With r²SCAN + transition-state theory with r²SCAN vibrations, we obtain for a Va_{Hf} center in orthorhombic HfSi in Pnma, No. 62 (remark: this method missed its lab check on diffusion in compounds) a log₁₀ of the defect's own diffusivity parallel to b (cm²/s, not multiplied by defect concentration) at 300 °C of -31.4.
With r²SCAN + transition-state theory with r²SCAN vibrations, we obtain for Ta_Si-V_Si pair in tetragonal Ta2Si in I4/mcm, No. 140 (remark: this method missed its lab check on diffusion in compounds) a lg D of the migrating defect in the [001] direction (c axis), D in cm² s⁻¹, 300 °C of -22.8.
Calculations on V_Al on the Ca-terminated C15 Al2Ca(311) surface (non-reconstructed surface, lowest-γ termination) with PBEsol + transition-state theory with r²SCAN vibrations (remark: the same calculation in r2SCAN missed its lab check on pure metals' adatoms; a lower path may exist; this ideal face wouldn't be stable in equilibrium) yield a log10[D_d (cm²/s)] across [0-11] at T = 300 °C of -15.0, a log10 of the mass-transfer surface diffusivity δ_s·D_s in cm^3/s across [0-11] at 100 °C, stoichiometric composition of -33.6, a log10 of the mass-transfer surface diffusivity δ_s·D_s in cm^3/s across [0-11] at 300 °C, stoichiometric composition of -24.8 and a log10 of the mass-transfer surface diffusivity δ_s·D_s in cm^3/s across [0-11] at 400 °C, stoichiometric composition of -22.4.
With RPBE + transition-state theory with r²SCAN vibrations, we obtain for the Nb adatom on Al/Nb-terminated D022 Al3Nb(112) (without surface reconstruction) (remark: the same calculation in r2SCAN missed its lab check on pure metals' adatoms; its lowest form is Nb on Al's site plus Al adatom; a lower path may exist; uses lower magnetic states in which it wasn't relaxed) a log10 of the defect diffusivity along [11-1] in cm²/s at 300 °C of -14.6, a base-10 logarithm of the surface mass-transport coefficient δD in cm³ s⁻¹ in the [11-1] direction at 100 °C, stoichiometric material of -54.7, a base-10 logarithm of the surface mass-transport coefficient δD in cm³ s⁻¹ in the [11-1] direction at 300 °C, stoichiometric material of -38.8 and a base-10 logarithm of the surface mass-transport coefficient δD in cm³ s⁻¹ in the [11-1] direction at 400 °C, stoichiometric material of -34.3.
With RPBE + transition-state theory with r²SCAN vibrations, we obtain for the Al adatom on Al/Rh-terminated CsCl-type RhAl(211) (ideal cut) (remark: the same calculation in r2SCAN missed its lab check on pure metals' adatoms; this ideal face wouldn't be stable in equilibrium) a log10 of the defect diffusivity along [01-1] in cm²/s at 300 °C of -12.0, a base-10 logarithm of the surface mass-transport coefficient δD in cm³ s⁻¹ in the [01-1] direction at 100 °C, stoichiometric material of -29.0, a base-10 logarithm of the surface mass-transport coefficient δD in cm³ s⁻¹ in the [01-1] direction at 300 °C, stoichiometric material of -22.4 and a base-10 logarithm of the surface mass-transport coefficient δD in cm³ s⁻¹ in the [01-1] direction at 400 °C, stoichiometric material of -20.6.
With RPBE + transition-state theory with r²SCAN vibrations, we obtain for the palladium adatom on a (10-11)-oriented, Pd-terminated surface of Fe2P-structure Pd2Si (non-reconstructed surface, lowest-γ termination) (remark: the same calculation in r2SCAN missed its lab check on pure metals' adatoms; the vibrations may not be converged with the k-points; the crystal distorts easily, so it may depend on the cell; may be far off, as the crystal is nearly unstable; the path runs obliquely to this direction) a log10 of the defect diffusivity along [010] in cm²/s at 300 °C of -10.8.
With PBEsol + transition-state theory with r²SCAN vibrations, we obtain for the Si vacancy on Si/Zr-terminated C49 ZrSi2(001) (ideal cut) (remark: the same calculation in r2SCAN missed its lab check on pure metals' adatoms; this ideal face wouldn't be stable in equilibrium) a log10 of the defect diffusivity along [100] in cm²/s at 300 °C of -10.4, a base-10 logarithm of the surface mass-transport coefficient δD in cm³ s⁻¹ in the [100] direction at 100 °C, stoichiometric material of -36.1, a base-10 logarithm of the surface mass-transport coefficient δD in cm³ s⁻¹ in the [100] direction at 300 °C, stoichiometric material of -27.0 and a base-10 logarithm of the surface mass-transport coefficient δD in cm³ s⁻¹ in the [100] direction at 400 °C, stoichiometric material of -24.4.
With RPBE + transition-state theory with r²SCAN vibrations, we obtain for the Sc adatom on Al-terminated L12 Al3Sc(110) (non-reconstructed surface, lowest-γ termination) (remark: the same calculation in r2SCAN missed its lab check on pure metals' adatoms; its lowest form is Sc on Al's site plus Al adatom; uses lower magnetic states in which it wasn't relaxed) a log10 of the defect diffusivity along [001] in cm²/s at 300 °C of -9.2, a base-10 logarithm of the surface mass-transport coefficient δD in cm³ s⁻¹ in the [001] direction at 100 °C, stoichiometric material of -29.3, a base-10 logarithm of the surface mass-transport coefficient δD in cm³ s⁻¹ in the [001] direction at 300 °C, stoichiometric material of -22.0 and a base-10 logarithm of the surface mass-transport coefficient δD in cm³ s⁻¹ in the [001] direction at 400 °C, stoichiometric material of -20.0.
With RPBE + transition-state theory with r²SCAN vibrations, we obtain for Ru-Si divacancy in Ru2Si in Pnma (remark: the same calculation in r2SCAN missed its lab check on diffusion in compounds; its lowest form is 2 × Ru vacancy plus Ru on Si's site; a lower path may exist) a log10 of the defect diffusion coefficient along the a axis in cm²/s at 300 °C of -17.8.
With PBEsol + transition-state theory with r²SCAN vibrations, we obtain for a Va_{Pd} center in orthorhombic PdSi in Pnma, No. 62 (remark: the same calculation in r2SCAN missed its lab check on diffusion in compounds; a lower path may exist) a log10 of the defect diffusion coefficient along the a axis in cm²/s at 300 °C of -21.4.
With RPBE + transition-state theory with r²SCAN vibrations, we obtain for interstitial Rh in Rh2Si in Pnma (remark: the same calculation in r2SCAN missed its lab check on diffusion in compounds) a log₁₀ of the defect's own diffusivity parallel to b (cm²/s, not multiplied by defect concentration) at 300 °C of -5.3.
Calculations on Si on Ta's site paired with one Ta vacancy in TaSi2 in P6222 with RPBE + transition-state theory with r²SCAN vibrations (remark: the same calculation in r2SCAN missed its lab check on diffusion in compounds; a lower path may exist) yield a lg D of the migrating defect in the [001] direction (c axis), D in cm² s⁻¹, 300 °C of -38.0.
Calculations on the Al atom adsorbed on the Al-terminated (110) surface of CuAl (space group C2/m) (ideal bulk cut, most stable termination, unit cell with β = 125°) with RPBE + transition-state theory with r²SCAN vibrations (remark: the same calculation in r2SCAN missed its lab check on pure metals' adatoms; this ideal face wouldn't be stable in equilibrium; the path runs obliquely to this direction) yield a log10 of the defect diffusivity along [1-10] in cm²/s at 300 °C of -6.4.
With PBEsol + transition-state theory with r²SCAN vibrations, we obtain for a Va_{Si} center in tetragonal W5Si3 in I4/mcm, No. 140 (remark: the same calculation in r2SCAN missed its lab check on diffusion in compounds) a lg D of the migrating defect in the [001] direction (c axis), D in cm² s⁻¹, 300 °C of -12.2.
With PBEsol + transition-state theory with r²SCAN vibrations, we obtain for the surface vacancy on fcc Cu(311) (without surface reconstruction) (remark: the same calculation in r2SCAN missed its lab check on pure metals' adatoms) a log10[D_d (cm²/s)] across [0-11] at T = 300 °C of -8.9, a log10 of the in-plane surface mass-transfer diffusivity δD perpendicular to [0-11] in cm³/s at 100 °C of -25.4, a log10 of the in-plane surface mass-transfer diffusivity δD perpendicular to [0-11] in cm³/s at 300 °C of -19.5 and a log10 of the in-plane surface mass-transfer diffusivity δD perpendicular to [0-11] in cm³/s at 400 °C of -17.8.
Calculations on the Si vacancy on Rh/Si-terminated B20 RhSi(100) (ideal cut, lowest-energy termination) with RPBE + transition-state theory with r²SCAN vibrations (remark: the same calculation in r2SCAN missed its lab check on pure metals' adatoms) yield a log10 of the single-defect diffusivity D in cm²/s at T = 300 °C along the faster of two orthogonal in-plane directions of -11.8, a log₁₀[δ_s D_s/(cm³ s⁻¹)] for surface mass transport at T = 100 °C along the faster of two perpendicular surface axes, stoichiometric bulk composition of -33.9, a log₁₀[δ_s D_s/(cm³ s⁻¹)] for surface mass transport at T = 300 °C along the faster of two perpendicular surface axes, stoichiometric bulk composition of -25.6 and a log₁₀[δ_s D_s/(cm³ s⁻¹)] for surface mass transport at T = 400 °C along the faster of two perpendicular surface axes, stoichiometric bulk composition of -23.3.
Calculations on a Si_{i} center in orthorhombic ScSi in Cmcm, No. 63 with PBEsol + transition-state theory with r²SCAN vibrations (remark: the same calculation in r2SCAN missed its lab check on diffusion in compounds) yield a lg D of the migrating defect in the [001] direction (c axis), D in cm² s⁻¹, 300 °C of -15.0.
With PBEsol + transition-state theory with r²SCAN vibrations, we obtain for a Va_{Os} center in cubic OsSi in Pm-3m, No. 221 (remark: the same calculation in r2SCAN missed its lab check on diffusion in compounds; an unusually small prefactor, for which the harmonic approximation is untested) a log10 of the defect diffusion coefficient in cm²/s at 300 °C of -42.2.
With RPBE + transition-state theory with r²SCAN vibrations, we obtain for the Cu adatom on Al/Cu-terminated θ-CuAl2(101) (surface atoms displaced to the lowest-energy structure found in the as-cut cell) (remark: the same calculation in r2SCAN missed its lab check on pure metals' adatoms; its lowest form is Cu on Al's site plus Al adatom; a lower path may exist; this form of the face wouldn't be stable in equilibrium; the path runs obliquely to this direction) a log10 of the defect diffusivity along [-1-11] in cm²/s at 300 °C of -9.2, a base-10 logarithm of the surface mass-transport coefficient δD in cm³ s⁻¹ in the [-1-11] direction at 100 °C, stoichiometric material of -23.8, a base-10 logarithm of the surface mass-transport coefficient δD in cm³ s⁻¹ in the [-1-11] direction at 300 °C, stoichiometric material of -18.8 and a base-10 logarithm of the surface mass-transport coefficient δD in cm³ s⁻¹ in the [-1-11] direction at 400 °C, stoichiometric material of -17.5.
Calculations on the Zr adatom on Al-terminated L12 Al3Zr(110) (ideal cut, lowest-energy termination) with r²SCAN + transition-state theory with r²SCAN vibrations (remark: this method missed its lab check on pure metals' adatoms; uses lower magnetic states in which it wasn't relaxed) yield a log10[D_d (cm²/s)] across [001] at T = 300 °C of -13.8, a log10 of the mass-transfer surface diffusivity δ_s·D_s in cm^3/s across [001] at 100 °C, stoichiometric composition of -42.4, a log10 of the mass-transfer surface diffusivity δ_s·D_s in cm^3/s across [001] at 300 °C, stoichiometric composition of -30.8 and a log10 of the mass-transfer surface diffusivity δ_s·D_s in cm^3/s across [001] at 400 °C, stoichiometric composition of -27.6.
Calculations on the Ti adatom on the Si/Ti-terminated (010) surface of FeB-type TiSi (without surface reconstruction) with PBEsol + transition-state theory with r²SCAN vibrations (remark: the same calculation in r2SCAN missed its lab check on pure metals' adatoms; its lowest form is Ti on Si's site plus Si adatom; uses lower magnetic states in which it wasn't relaxed; this ideal face wouldn't be stable in equilibrium) yield a log10[D_d (cm²/s)] across [001] at T = 300 °C of -14.0, a log10 of the mass-transfer surface diffusivity δ_s·D_s in cm^3/s across [001] at 100 °C, stoichiometric composition of -41.3, a log10 of the mass-transfer surface diffusivity δ_s·D_s in cm^3/s across [001] at 300 °C, stoichiometric composition of -29.8 and a log10 of the mass-transfer surface diffusivity δ_s·D_s in cm^3/s across [001] at 400 °C, stoichiometric composition of -26.6.
Calculations on the Zr adatom on the Al/Zr-terminated (001) surface of CrB-type ZrAl (without surface reconstruction) with PBEsol + transition-state theory with r²SCAN vibrations (remark: the same calculation in r2SCAN missed its lab check on pure metals' adatoms; its lowest form is Zr on Al's site plus Al adatom; this ideal face wouldn't be stable in equilibrium) yield a log10 of the defect diffusivity along [100] in cm²/s at 300 °C of -16.5.
With r²SCAN + transition-state theory with r²SCAN vibrations, we obtain for an Al_{i} center in trigonal Pt2Al3 in P-3m1, No. 164 (remark: this method missed its lab check on diffusion in compounds) a log10 of the defect diffusivity in the basal plane in cm²/s at 300 °C of -12.4.
Calculations on atomic Al adsorbed on the Al-terminated (101) surface of Al3Ta (Strukturbericht D0_22) (non-reconstructed surface, lowest-γ termination) with r²SCAN + transition-state theory with r²SCAN vibrations (remark: this method missed its lab check on pure metals' adatoms; this ideal face wouldn't be stable in equilibrium) yield a log10 of the defect diffusivity along [010] in cm²/s at 300 °C of -9.0.